First-principles data

V7Pd in I4/mmm, tetragonal, Pd-site Au (Au_Pd), 1 out of 4 by HSE => substitution energy E_sub 0.59 eV
Pt2In3 in P-3m1, trigonal, In-site Tl (Tl_In) (11-fold site), 1 out of 18 by GGA-PBEsol => substitution energy E_sub 0.87 eV
MgCd4Zn3S8 in Pm, monoclinic, Cd-site Hg (Hg_Cd) (site 3 of 4), 1 out of 8 by GGA-PBEsol => substitution energy E_sub 0.92 eV
IrNiSi in F-43m, cubic, Si-site Zn (Zn_Si), 1 out of 8 by LDA (remark: doubtful: it includes the strain energy of another functional's geometry) => substitution energy E_sub 3.06 eV